Calculated properties

When the (510) surface plane of praseodymium(III) hydride (C2/m) is calculated with DFT-PBEsol, the surface energy γ is 0.79 J/m^2.